Calculated properties

FePt2Ni (P4/mmm)
functional: PBE
lattice parameter a: 3.864 angstrom
c: 3.683 angstrom
density: 15.24 g/cm^3
average nearest-neighbor distance: 2.669 angstrom
distance from nickel to the closest atom in its first coordination shell: 2.669 angstrom
longest Ni bond length in the first coordination shell: 2.732 angstrom
experimental value: a = 3.871, c = 3.635 Å (ferronickelplatinum), density 15.39 g/cm³ (ferronickelplatinum)

Ca2Pd3Ge (R-3m)
functional: PBE
density of states within about 0.2 eV of the Fermi energy: 0.313 states/eV per atom